{"compound": "Sr₃YS₄", "space_group": "R-3m, rhombohedral", "method": "r2SCAN", "volume [Å³ per atom]": 26}
{"compound": "Li(NH₃)I", "space_group": "Cmc2₁, orthorhombic", "method": "HSE06", "theoretical band gap [eV]": 5.2}